Calculated properties

Calculations on 2H-MoTe2 (P63/mmc) with V on 2% of the Mo sites (2.6×10²⁰ cm⁻³) (bulk layered crystal, periodic array of neutral dopants, at the undoped r2SCAN+rVV10 lattice, no spin-orbit coupling) with LAK on r²SCAN+rVV10 geometries (remark: not checked against measurements) yield a fraction of the conduction band edge state on vanadium of 1.4 % and a conduction band edge spin splitting (minority minus majority) of 0.007 eV.